First-principles data

Task: estimate the r²SCAN result for Se-site-doped ZnSe (F-43m) with 6.9×10²⁰ Cl atoms per cm³ (3.12% of that sublattice) (periodic neutral impurities, r2SCAN lattice of the undoped host, spin-orbit coupling neglected) (remark: the same calculation in HSE06 missed its lab check; the sampled k-points may miss some valleys).
Answer: Fermi energy E$_F$ above the valence-band maximum (VBM) 2.952 eV, optical band gap widening 1.224 eV, optical m* for n-type carriers 0.401 m₀ and bare plasma energy 1.54 eV

Q: What does TASK on r²SCAN geometries give for cubic BN (F-43m) doped with Si on 1.56% of the B sites (1.3×10²¹ cm⁻³) (periodic neutral impurities, r2SCAN lattice of the undoped host, spin-orbit coupling neglected) (remark: the same calculation in HSE06 missed its lab check)?
A: The Fermi energy E$_F$ above the valence-band maximum (VBM) is 5.803 eV, the optical m* for n-type carriers is 0.398 m₀ and the bare plasma energy is 2.14 eV.

Q: What does TASK on r²SCAN geometries give for Zn$_2$SnO$_4$ (P$_{4122}$) with 3.12% of the Zn atoms replaced by Sb (7.7×10²⁰ cm⁻³) (ordered neutral dopants, site CN = 4 (O neighbors), undoped-host lattice (r2SCAN), site sym. 2, w/o SOC) (remark: the same calculation in HSE06 missed its lab check; the Fermi level is uncertain)?
A: The Fermi energy E$_F$ above the valence-band maximum (VBM) is 3.845 eV and the optical band gap widening is 0.944 eV.

Task: estimate the r²SCAN result for anatase TiO$_2$ (I41/amd) containing 4.6×10²⁰ cm⁻³ substitutional F on O sites (0.781% site fraction) (periodic neutral impurities, r2SCAN lattice of the undoped host, spin-orbit coupling neglected) (remark: the same calculation in HSE06 missed its lab check).
Answer: Fermi energy E$_F$ above the valence-band maximum (VBM) 2.795 eV, optical m* for n-type carriers 0.791 m₀ and bare plasma energy 0.893 eV

Task: estimate the HSE06 on r²SCAN geometries result for Ga-site-doped GaP (F-43m) with 7.7×10²⁰ Sn atoms per cm³ (3.12% of that sublattice) (periodic neutral impurities, r2SCAN lattice of the undoped host, spin-orbit coupling neglected) (remark: this method missed its lab check; the sampled k-points may miss some valleys).
Answer: Fermi energy E$_F$ above the valence-band maximum (VBM) 2.433 eV, optical m* for n-type carriers 0.429 m₀ and bare plasma energy 1.57 eV

Q: What does LAK on r²SCAN geometries give for hexagonal wurtzite-phase CdS, space group P6₃mc (No. 186), with Ga on 6.25% of the Cd sites (1.2×10^21 cm^-3) (ordered neutral dopants, r2SCAN+rVV10 lattice parameters of the pristine host, spin-orbit coupling neglected) (remark: the same calculation in HSE06 missed its lab check; the Fermi level is uncertain)?
A: The Fermi energy E$_F$ above the valence-band maximum (VBM) is 3.037 eV and the optical band gap widening is 1.266 eV.

Task: estimate the TASK on r²SCAN geometries result for InGaZnO$_4$:I (R3m) at a doping concentration of 7.7×10²⁰ cm⁻³ (1.56% of O replaced) (Ga and Zn in separate layers, periodic neutral dopants, site beside 1 Ga and 3 Zn, undoped r2SCAN lattice, no SOC) (remark: the same calculation in HSE06 missed its lab check).
Answer: Fermi energy E$_F$ above the valence-band maximum (VBM) 3.606 eV, optical band gap widening 0.938 eV, optical m* for n-type carriers 0.386 m₀ and bare plasma energy 1.65 eV